| formula | space group | case | method | remark | result |
|---|---|---|---|---|---|
| methylated amorphous SiO2 as a model for SiOCH, with 2.8 Si–CH3 nm⁻² and 1.4 OH nm⁻² | - | reaction O-H* + CoCp2 → O-Co(C5H5)* + CpH (CoCp2 = bis(cyclopentadienyl)cobalt), 1.45 nm² cell, gas at 10 Pa | transition-state theory on optB88-vdW//r2SCAN+rVV10 | r2SCAN+rVV10 missed its lab check on sticking probabilities; a spin crossing wasn't calculated; one patch of a glass that a learned potential made; the slab may have a lower form | Arrhenius activation energy referenced to the adsorbed state at 250 °C 1.07 eV; log10 of the forward rate constant from the adsorbed state (s⁻¹) at 250 °C 2.6; log10 of the reverse rate constant in s⁻¹ at 250 °C 6.1; base-10 logarithm of the reactive sticking coefficient, 250 °C -9.6 |
| ligand exchange [Hg(H2O)6]²⁺ + C2H4NO2⁻ ⇄ [Hg(C2H5NO2)(OH)]⁺ + 5 H2O in aqueous medium | - | ligand, in any protonation state: glycinate | DLPNO-CCSD(T)/CBS//B3LYP-D4 plus ωB97M-V/SMD solvation with no outer waters | the same calculation in ωB97M-V/SMD missed its lab check; the method's mean absolute error on like measurements is 9.5 log units | log K for binding at 25 °C 26.3 |
| the reaction CH3CCH* → CH3CC* + H* on Cu(111) | - | - | RPBE//rev-vdW-DF2 | - | activation energy from the adsorbed reactant 1.38 eV; transition-state energy relative to the gas-phase reactant 0.92 eV |
| Ge | - | vacancy (V(Ge)), at the measured lattice, charge -2, spin 1, about C3v symmetry, nucleus: Ge with 4 Ge at 2.46 to 2.52 Å, 4.44 Å from the atom with the most spin, mean of 3 alike | r2SCAN on HSE06 geometries | the ground state is unsure; probably depends on the cell's size; sensitive to the k-mesh | site spin magnetisation (Voronoi-cell integration) 0.020 electrons |
| Si | - | tin-vacancy complex (V(Si)–Sn(Si)), in its lowest form at each charge | DD-r2SCAN | - | ΔV_rel (q = -1, EF = EV) -11.0 Å3; relaxation volume in charge state -1 with the Fermi level at the conduction band minimum -8.2 Å3; lowest (most negative or least positive) strain derivative of the formation energy among defect orientations, (001) biaxial tension, charge state -1, Fermi level at the valence band maximum 72 meV/%; upper bound over defect orientations of the formation energy change per unit tensile biaxial strain in the (001) plane, charge -1, Fermi level at VBM 113 meV/%; strain derivative of the defect formation energy for uniaxial stress along [110] (tensile strain positive), charge state -1, EF at the VBM, minimum over defect orientations -47 meV/%; formation energy change per unit tensile strain under [110] uniaxial stress, highest value over orientations, q = -1, EF at the valence band maximum 114 meV/% |
| vacancy-compensated Gd-doped Pca2₁ Hf0.5Zr0.5O2, Gd on 6.25% of cation sites and vacancies on 1.56% of O sites | - | (111) film at +1% biaxial strain, one quasi-random Hf15Zr15Gd2O63 cell, uniform polarization reversal with oxygen crossing the cation planes, through Pbcm | HSE06 on r2SCAN+rVV10 geometries | not checked against measurements | switching barrier Eb 176.2 meV per formula unit |
| one In adatom on free-standing graphene with an isolated C vacancy at a biaxial tensile strain of 6% | - | where it lands, in a periodic sheet of 71 atoms | r2SCAN+rVV10 | - | electron work function at the surface on the atom's side 4.65 eV |
| Σ5 (310)[001] symmetric tilt coincidence-site-lattice boundary in CsCl-type RuAl with Ti occupying the Al site | - | substituting for Al 0.9 Å from the boundary plane, one solute atom per 0.84 nm² | r2SCAN meta-GGA | not checked against measurements | E_seg vs. substitutional solute in bulk RuAl (E_seg < 0: segregation favored) 0.66 eV |
| gaseous TaCl5(py) | - | name: pentachloro(pyridine)tantalum | ωB97M-V//ωB97X-D3(BJ) | - | proportion of Ta 5d character in the extra electron's orbital in the optimised anion structure 68 %; proportion of Cl 3p character in the extra electron's orbital in the optimised anion structure 22 %; fraction of the relaxed anion's excess-electron orbital outside the occupied free-atom shells 6 %; RMS radius of the excess-electron orbital in the relaxed anion 1.8 angstrom |
| gas-phase dissociative ionization e⁻ + GaMe2(NiPr2) → GaMe(NiPr2)⁺ + CH3 + 2 e⁻ | - | - | ωB97M-V//ωB97X-D3(BJ) | not checked against measurements | thermodynamic threshold energy at 0 K 8.73 eV |
| contact between two (001) faces of C54-phase TiSi2 with 3.4 interfacial fluorine atoms per square nanometer | - | listed from the bottom up, close-packed rows parallel, with a the shortest axis and c the longest | RPBE | the same calculation in r2SCAN missed its lab check; an idealized interface; the parted faces rebuild | minimum work of separation 1.51 J/m2 |
| pristine monoclinic HfO2(001) | - | surface Hf atom (bonded to 6 O, and to O of the adsorbate; 1.1 Å below the adsorbate-free surface's top heavy atom) beside intact adsorbed MeOH, coverage 0.95 per nm² | r2SCAN ΔSCF on r2SCAN+rVV10 geometries | its lab check passed, but had no case like this; the surface is metastable, as it has a lower form; its calibration, in a metal, may not carry over; at best metastable, as a reacted form is lower; less sure for a transition metal in a compound | Hf 4f7/2 BE (vs. E_vac of the adsorbate-free surface, one-point calibration to experiment) 22.23 eV |
| GaInO4Zn | P2/m, monoclinic | platinum dopant on a gallium site (Pt(Ga)), with its cations ordered, net spin 1 μB at charge 0 and 0 μB at charge -1 | DD-r2SCAN | - | mass-weighted displacement ΔQ between charge states 0 and -1 3.60 amu^½ Å; maximum atomic displacement between charge states 0 and -1 0.36 angstrom |
| electron-impact ion-pair formation from gas-phase RhFCl giving RhF⁺ and Cl⁻ | - | - | r2SCAN-D4//ωB97X-D3(BJ) | not checked against measurements | thermodynamic threshold energy at 0 K 9.20 eV |
| dissociative electron attachment to gas-phase SnI2 yielding I⁻ and SnI | - | - | PBE0-D3(BJ)//ωB97X-D3(BJ) | not checked against measurements | thermodynamic threshold energy at 0 K -0.28 eV |
| gas-phase reaction Sc(iPr)3 → ScH(iPr)2 + propene | - | - | transition-state theory on CCSD(T)//PBE0-D3(BJ) | not checked against measurements; the saddle lies below the separated products | log10 of the high-pressure-limit rate constant in s⁻¹ at 200 °C 4.9; log10 of the high-pressure-limit rate constant in s⁻¹ at 300 °C 6.3; log10 of the high-pressure-limit rate constant in s⁻¹ at 400 °C 7.3 |
| SiF2I⁻ formation by electron attachment to gas-phase SiHF2I with loss of a neutral hydrogen atom | - | - | B2GP-PLYP-D3(BJ)//ωB97X-D3(BJ) | not checked against measurements | thermodynamic threshold energy at 0 K 1.07 eV |
| AlN | - | germanium dopant on a nitrogen site (Ge(N)), net spin 1 μB at charge +4 and 2 μB at charge +3 | DD-r2SCAN | one charge is never the lowest (negative U); an unsure charge correction; from an extrapolated curve; such barriers missed their lab check, and real ones can be far lower | classical barrier for hole capture at charge state +3 (configuration-coordinate diagram) 0.01 eV |
| Cu4Se3Tl | P4/mmm, tetragonal | r2SCAN structure | HSE06 hybrid DFT | - | Sharvin conductance per unit area through the (001) plane 0.0929 ×10¹⁵ S/m²; Sharvin conductance per unit area through the (100) plane 0.276 ×10¹⁵ S/m²; Sharvin conductance per unit area through the (110) plane 0.262 ×10¹⁵ S/m²; Sharvin conductance per unit area through the (101) plane 0.261 ×10¹⁵ S/m²; Sharvin conductance per unit area through the (111) plane 0.255 ×10¹⁵ S/m² |
| amorphous SiCN:H with a hydrogen content of 21 at.% (simulation cell Si46N32C26H28) | - | reaction Si-C + HF → Si-F + H-C of one molecule with one Si-C bond, at one 1.91 Å bond picked as typical, with the attacked Si bonded to 2 N and 2 C, and the leaving C to 4 Si at angles of 98°, 118° and 137° to the bond | transition-state theory on r2SCAN+rVV10 | not checked against measurements; the glass is a bond-switching model; this glass's gap and easiest reactions may be those of defects; no tunnelling or back reaction | log10 of the rate constant in s⁻¹ from the pre-reaction complex at 400 °C 8.7; log10 of the reaction rate per bond in s⁻¹ at 400 °C, in equilibrium with the gas at 1 bar -0.3; log10 of the rate constant in s⁻¹ from the pre-reaction complex at 900 °C 10.3; log10 of the reaction rate per bond in s⁻¹ at 900 °C, in equilibrium with the gas at 1 bar 2.2 |
| amorphous Ga2O3 (a-Ga2O3) | - | Ga atom (bonded to 4 O; to 5 O without the defect; 3.41 Å from the defect) at an O vacancy (charge 0; the missing O was bonded to 3 Ga; nearest metals Ga at 1.3 Å, Ga at 1.8 Å, Ga at 1.9 Å, Ga at 3.2 Å and Ga at 3.4 Å) | HSE06 on r2SCAN geometries | such values missed their lab check; a learned potential made the glass; includes a lasting rearrangement of the glass; the sign means little, as η is near 1 | ⁷¹Ga C_Q -20.8 MHz |
| the aqueous equilibrium [RuO(O2)(OH)2(H2O)] + H2O2 ⇌ [RuO(HO2)(O2)(OH)(H2O)] + H2O | - | ligand, in any protonation state: peroxide | PBE0-D3(BJ)/SMD//B3LYP-D4 with no outer waters | not checked against measurements, and ωB97M-V/SMD's mean absolute error on binding constants is 8.1 log units; a ligand is largely a radical, so the oxidation state is only formal | log_10 K (25 °C) 4.8 |
| an adlayer of atomic B on Rh(211) | - | 1.07 nm² cell | rev-vdW-DF2 | the surface itself rearranges; lies above a mixture of thinner and denser layers in rev-vdW-DF2 | electron work function at a surface coverage of 5.6 nm⁻² 5.23 eV; layer-averaged Bader charge of the adsorbates at a surface density of 5.6 nm⁻² 0.26 e; electron work function at a surface coverage of 11.2 nm⁻² 5.24 eV; layer-averaged Bader charge of the adsorbates at a surface density of 11.2 nm⁻² 0.24 e |
| NO adsorbate on the Ti-terminated face of bare TiN(111) | - | coverage 1.08 per nm², intact | vdW-DF2 | the program warned about an electronic state | shortest bond from adsorbate N to surface Ti 1.95 angstrom |